Computed values

## single H$_2$ molecule on a suspended graphene membrane with a nanopore left by one missing six-membered ring and 6 nitrogen atoms replacing the rim carbons, dissociated and chemisorbed
r2SCAN+rVV10 results
remark: one such state, which may not be the lowest
distance between the center of mass and the sheet midplane: 0.00 Å
radial distance of the mass center from the surface normal through the defect center: 1.54 Å
Bader charge of the molecule's atoms together: 1.02 e
smallest separation between hydrogen in the molecule and nitrogen in the sheet: 1.01 Å
H-H distance between the molecule's formerly bonded atoms: 2.085 Å
maximum displacement d$_{max}$ of any atom in the sheet: 0.08 Å